F/NH-terminated a-Si₃N₄ (4.3 F/nm², 4.3 NH/nm²), etch step (*N)3SiF + COF2(g) → (*N)2SiF2 + *N(COF) (COF2 breaking the Si-N back bond), at the Si that starts bonded to F at 1.58, N at 1.73, N at 1.77 and N at 1.80 Å, whose 1.77 Å bond breaks, 1.16 nm² cell | r2SCAN+rVV10 (remark: its edge-sharing tetrahedra may be unusually reactive; one patch of a glass that a learned potential made; one site of one small amorphous model; the surface is metastable, as it has a lower form) | Si–F distance of the newly created bond at the product geometry: 1.57 Å | N–C distance of the newly created bond at the product geometry: 1.36 Å
ferroelectric orthorhombic zirconia, point defect Er_Zr, with the pure elements as reservoirs | HSE (remark: a hybrid suits this metal reservoir poorly; the guest's 4f shell is frozen; not checked against measurements) | ΔHf (EF = E_VBM + Eg/2): 0.75 eV | stable charge state q at midgap EF: -1 e | formation energy in the +1 charge state with the Fermi level at the valence band maximum: 1.80 eV | formation energy in the -1 charge state with the Fermi level at the valence band maximum: 3.51 eV
α-cristobalite SiO₂(101) with 4.9 Q³ silanols/nm², Ti atom (in Cl3H2HfO3Ti; bonded to 2 O and 3 Cl) of the adsorbed product of the step Hf-O-H* + TiCl4 → Hf-O-TiCl3* + HCl (earlier: HfCl4 binds at O-H and loses Cl as HCl, then H2O replaces the grafted group's Cl with OH, releasing HCl (three times)), coverage 0.61 per nm² | HSE06 ΔSCF on r2SCAN+rVV10 geometries (remark: its lab check passed, but had no case like this; its calibration, in a metal, may not carry over; the product may have lower forms; less sure for a transition metal in a compound) | binding energy Eb of the titanium 2p3/2 level with respect to the vacuum level of the surface without adsorbates (calibrated to one measured line): 463.99 eV
amorphous InGaZnO4 of low density (5.24 g/cm³), H atom (neighbours Zn at 1.79 Å (which has 3 O), In at 1.86 Å (5 O); nearest O at 2.60 and 2.64 Å) at interstitial H (charge -1; as H on metal; nearest metals Zn at 1.8 Å, In at 1.9 Å, In at 2.8 Å, Ga at 2.8 Å and In at 3.1 Å) | LAK on r2SCAN geometries (remark: such values missed their lab check, which had only other elements; a learned potential made the glass; usually not the lowest form at this charge) | C_Q (e²qQ/h) of ²H: 0.055 MHz | ηQ: 0.17
reaction Mo((CH3)3CN)2* → Mo(CH3C(CH2)(CH3)N)((CH3)3CN)* + H* on Mo(111) | optB88-vdW//rev-vdW-DF2 (remark: this method puts whole depositions too far uphill) | reaction energy at infinite separation of the adsorbed species: -0.09 eV
bare Cu(111), reaction Hf(NMe2)4 → C8H23HfN4* + H* (by C-H scission; Hf(NMe2)4 = tetrakis(dimethylamido)hafnium) at a full inhibitor layer of pyrrole (bound by pyrrole → C4H4N* + ½ H2; 4.0 per nm²), 1.48 nm² cell | r2SCAN+rVV10 (remark: the inhibitors move aside, over an unknown barrier) | Bader partial charge on the reacting C atom in the transition-state structure: 0.56 e | Bader partial charge on the reacting H atom in the transition-state structure: -0.23 e
SnCl₄ on an unpassivated Ge(100) wafer surface, p(2×2) with buckled dimers, coverage 0.78 per nm², reacted: split into SnCl3 (on Ge) and Cl (on Ge), 1 Sn-Cl bond opened | HSE06-D3//r2SCAN+rVV10 (remark: the same calculation in r2SCAN+rVV10 missed its lab check; other products may be lower) | reactive adsorption energy E_ads vs. gas-phase adsorbate (more negative = stronger binding): -3.21 eV
surface reaction cyclo[CH₂CH₂CH₂CH₂CH₂]* → cyclo[CH₂CH₂CH₂CH₂CH]* + H* on a C54-TiSi₂(111) surface terminated by Si | rev-vdW-DF2 | C–H distance in the transition state, breaking bond: 1.80 Å | magnitude of the TS imaginary frequency with the slab atoms held fixed: 214 cm^-1 | total net Bader charge of the adsorbed species in the TS geometry: -0.66 e | ZPVE correction to the forward barrier height: -0.15 eV